Q: What does LAK + Landauer transport give for Zn at the (11-21)[1-100] symmetric tilt grain boundary in hcp Ru (substituting for Ru, 4.77 solute atoms per nm²) (remark: the same calculation in r2SCAN missed its lab check on pure metals' clean boundaries; the solute changed the boundary's structure; may not be converged)?
A: The added area-specific resistance vs. the undoped boundary is 0.229 fΩ m², the area-normalized resistance is 0.626 fΩ m², the mean probability of electron backscattering at the interface is 49.6 % and the Landauer conductance per unit area is 0.7926 ×10¹⁵ S/m².

Task: estimate the LAK + Landauer transport result for O at the Σ3 (112)[1-10] symmetric tilt grain boundary in fcc Al (interstitial, 1.28 solute atoms per nm²) (remark: the same calculation in r2SCAN missed its lab check on pure metals' clean boundaries; may not be converged).
Answer: added area-specific resistance vs. the undoped boundary 0.086 fΩ m², area-normalized resistance 0.437 fΩ m², mean probability of electron backscattering at the interface 37.8 % and Landauer conductance per unit area 0.8652 ×10¹⁵ S/m²

Q: What does PBEsol+SOC + Landauer transport give for H at the Σ3 (112)[1-10] twin (coherent, symmetric tilt) in bcc W (interstitial, 8.13 solute atoms/nm²) (remark: the same calculation in r2SCAN missed its lab check on pure metals' clean boundaries; may not be converged)?
A: The added area-specific resistance vs. the undoped boundary is 0.010 fΩ m², the area-normalized resistance is 1.20 fΩ m², the mean probability of electron backscattering at the interface is 48.4 % and the Landauer conductance per unit area is 0.4026 ×10¹⁵ S/m².

Task: estimate the PBEsol+SOC + Landauer transport result for the hydrogen-containing Σ = 3 (111)[1-10] symmetrical tilt (coherent twin) boundary in face-centred cubic Ir (interstitial, 5.21 solute atoms/nm²) (remark: the same calculation in r2SCAN missed its lab check on pure metals' clean boundaries; the solute hardly binds there; the solute's site lies off the boundary plane; may not be converged).
Answer: added area-specific resistance vs. the undoped boundary 0.025 fΩ m², area-normalized resistance 0.162 fΩ m², mean probability of electron backscattering at the interface 22.8 % and Landauer conductance per unit area 1.402 ×10¹⁵ S/m²